{"compound": "K3Mg2BiO6", "space_group": "C2/m, monoclinic", "method": "PBEsol", "theoretical bandgap [eV]": 2.04}
{"compound": "AgSn2Te3", "space_group": "Immm, orthorhombic", "method": "HSE06", "theoretical bandgap [eV]": 0.00}
{"compound": "MoTaCN", "space_group": "P31m, trigonal", "method": "rev-vdW-DF2", "theoretical bandgap [eV]": 0.00}
{"compound": "Ni3TeO6-type ScSbMn2O6", "method": "r2SCAN", "remark": "not the ground state", "theoretical bandgap [eV]": 1.80}